crystal & symmetry & functional & remark & net moment [μB/atom] \\
\hline
SrEuSi4 & I-4m2 & r2SCAN meta-GGA & - & 0.00 \\
Ac2ZnZrO6 & R-3 & HSE06 hybrid DFT & - & 0.00 \\
Rb2LiScCl6 & Fm-3m & r2SCAN meta-GGA & - & 0.00 \\
GeSb4Te4 & P-3m1 & DFT (PBE) & - & 0.00 \\
NaLiB2O4 & P21 & r2SCAN meta-GGA & - & 0.00 \\
NpCoB4 & I4/mmm & r2SCAN meta-GGA & the magnetic order is undecided & 0.62 \\
TlIrCl6 & F-43m & r2SCAN meta-GGA & - & 0.25 \\
Rb2SrV4O12 & P4/mmm & r2SCAN+rVV10 & - & 0.00 \\
Ba3Cd2Sb2Te2 & P-3m1 & r2SCAN+rVV10 & - & 0.00 \\
Li2MgZr2Cd & P3m1 & r2SCAN meta-GGA & - & 0.00 \\
CsRbPaF7 & Cmme & r2SCAN+rVV10 & - & 0.00 \\
HfOSe & P4/nmm & r2SCAN meta-GGA & - & 0.00 \\
CsBiBr6 & R-3 & r2SCAN+rVV10 & - & 0.00 \\
Cs2BaI4 & I-42d & r2SCAN meta-GGA & - & 0.00 \\
K4Zn3In2Sb3 & P3m1 & r2SCAN+rVV10 & - & 0.00 \\
Mn2Ni3Ge & P63/mmc & r2SCAN+rVV10 & - & 0.00 \\